Calculated properties

r²SCAN+rVV10 run on amorphous phase of SiO2, one NO molecule, most stable site in a single supercell, center 2.96 Å from the nearest unperturbed host atom, shortest guest–host distance d(N–O) = 2.77 Å, static (remark: a learned potential made the glass; the search can miss sites where the gas takes an electron or reacts) finished: net charge of the molecule from Bader analysis = -0.02 e, proportion of the isolated molecule's spin that remains localised on it = 0.99, bond length of the molecule = 1.165 angstrom, maximum atomic displacement of the glass = 0.04 angstrom, glass strain energy = 0.00 eV
r²SCAN+rVV10 run on organosilicate glass (SiCOH) with 25% of the bridging O atoms replaced by CH2 (Si32C16O48H32 supercell), one N2 molecule, migration saddle point at a single cell's bottleneck, within a ring of 12 Si, 3 C and 9 O, nearest atom of the unperturbed glass 1.72 Å from the center, N–H the shortest contact at 2.23 Å (remark: the glass is a bond-switching model) finished: net charge of the molecule from Bader analysis = -0.02 e, bond length of the molecule = 1.112 angstrom, maximum atomic displacement of the glass = 0.73 angstrom, glass strain energy = 0.17 eV
r²SCAN+rVV10 run on phosphosilicate glass with one P to eight Si (modelled as Si32P4O74), one H2O molecule, at one cell's bottleneck, in a ring of 8 Si, 1 P and 9 O atoms, centred 2.15 Å from the nearest atom of the undisturbed glass, closest contact H to O 1.78 Å, at the transition state (remark: the glass is a bond-switching model) finished: net charge of the molecule from Bader analysis = 0.00 e, longest molecular bond length = 0.969 angstrom, maximum atomic displacement of the glass = 0.43 angstrom, glass strain energy = 0.37 eV
r²SCAN+rVV10 run on hydrogenated amorphous silicon, with 10% H (modelled as H12Si108), one HF molecule, at one cell's lowest site, centred 2.89 Å from the nearest atom of the undisturbed glass, closest contact H to Si 2.28 Å, at rest (remark: a learned potential made the glass; for the intact gas, which may also react with the glass) finished: net charge of the molecule from Bader analysis = -0.14 e, bond length of the molecule = 0.962 angstrom, maximum atomic displacement of the glass = 0.10 angstrom, glass strain energy = 0.03 eV
r²SCAN+rVV10 run on OSG network (SiCOH) of composition Si30C10O55H30 with a third as many CH3 groups as silicon atoms, one CH4 molecule, guest stationary in the most stable position of one cell, its centre 2.52 Å from the nearest atom of the empty glass, nearest guest–host pair H–H at 2.38 Å (remark: the glass is a bond-switching model) finished: net charge of the molecule from Bader analysis = 0.01 e, longest molecular bond length = 1.093 angstrom, maximum atomic displacement of the glass = 0.41 angstrom, glass strain energy = 0.02 eV
r²SCAN+rVV10 run on organosilicate glass (SiCOH) with two methyl groups to three Si (modelled as Si27C18O45H54), one CO2 molecule, at one cell's lowest site, centred 2.6 Å from the nearest atom of the undisturbed glass, closest contact O to H 2.51 Å, at rest (remark: the glass is a bond-switching model) finished: net charge of the molecule from Bader analysis = -0.03 e, longest molecular bond length = 1.169 angstrom, maximum atomic displacement of the glass = 0.63 angstrom, glass strain energy = 0.06 eV
r²SCAN+rVV10 run on borophosphosilicate glass with three B and two P to 14 Si (modelled as Si28B6P4O75), one H2O molecule, at one cell's bottleneck, in a ring of 6 Si, 1 B, 1 P and 8 O atoms, centred 2.13 Å from the nearest atom of the undisturbed glass, closest contact H to O 1.77 Å, at the transition state (remark: the glass is a bond-switching model; a lower path may be missing) finished: net charge of the molecule from Bader analysis = 0.01 e, longest molecular bond length = 0.980 angstrom, maximum atomic displacement of the glass = 0.40 angstrom, glass strain energy = 0.87 eV
r²SCAN+rVV10 run on amorphous Si4O5N2, one HCl molecule, at one cell's lowest site, centred 2.81 Å from the nearest atom of the undisturbed glass, closest contact H to O 1.69 Å, at rest (remark: a learned potential made the glass; for the intact gas, which may also react with the glass) finished: net charge of the molecule from Bader analysis = -0.01 e, bond length of the molecule = 1.303 angstrom, maximum atomic displacement of the glass = 0.12 angstrom, glass strain energy = 0.09 eV
r²SCAN+rVV10 run on amorphous phase of Ta2O5, one N2 molecule, most stable site in a single supercell, center 2.55 Å from the nearest unperturbed host atom, shortest guest–host distance d(N–Ta) = 2.50 Å, static (remark: a learned potential made the glass) finished: net charge of the molecule from Bader analysis = -0.03 e, bond length of the molecule = 1.111 angstrom, maximum atomic displacement of the glass = 0.17 angstrom, glass strain energy = 0.20 eV
r²SCAN+rVV10 run on a-SiCN:H (39 at.% H, Si36N22C28H54), one NH3 molecule, most stable site in a single supercell, center 0.33 Å from the nearest unperturbed host atom, shortest guest–host distance d(N–Si) = 1.80 Å, static (remark: the glass is a bond-switching model; bonds of the glass change) finished: net charge of the molecule from Bader analysis = -0.09 e, longest molecular bond length = 1.073 angstrom, maximum atomic displacement of the glass = 2.34 angstrom, glass strain energy = 1.49 eV
r²SCAN+rVV10 run on fluorosilicate glass (SiOF) with 7% F (modelled as Si36F8O68), one N2 molecule, at one cell's lowest site, centred 3.06 Å from the nearest atom of the undisturbed glass, closest contact N to F 3.04 Å, at rest (remark: the glass is a bond-switching model) finished: net charge of the molecule from Bader analysis = 0.00 e, bond length of the molecule = 1.111 angstrom, maximum atomic displacement of the glass = 0.05 angstrom, glass strain energy = 0.00 eV
r²SCAN+rVV10 run on amorphous SiBCN network in which 8% of the atoms are hydrogen (simulation cell Si28B24N54C8H10), one H2O molecule, single-cell bottleneck, center-to-nearest-atom distance 2.17 Å in the pristine glass, closest approach 2.06 Å between O and H, evaluated at the transition state (remark: the glass is a bond-switching model; for the intact gas, which may also react with the glass; what the saddle joins is unconfirmed; the barrier is only a lower bound for its path) finished: net charge of the molecule from Bader analysis = -0.01 e, longest molecular bond length = 0.973 angstrom, maximum atomic displacement of the glass = 0.19 angstrom, glass strain energy = 0.33 eV